First-principles data

| crystal | space group | case | method | work function φ [eV] |
|---|---|---|---|---|
| ErPdTl | P-62m | (11-20) surface, ending in Er over 3 Pd | DFT-r2SCAN | 3.76 |
| Zr<sub>4</sub>GeSi (101) surface | P4/mcc | terminated by 2 Zr, with GeSi beneath | DFT-r2SCAN | 3.32 |
| Co<sub>6</sub>Ti<sub>2</sub>B (100) surface | Fm-3m | terminated by a half-occupied layer of Co, with Co<sub>4</sub>B beneath | DFT-r2SCAN | 4.40 |
| Gd<sub>4</sub>B<sub>3</sub>C<sub>4</sub> (11-1) surface | P2/m | GdBC-terminated, with Gd<sub>2</sub>BC<sub>2</sub> beneath | DFT-r2SCAN | 2.88 |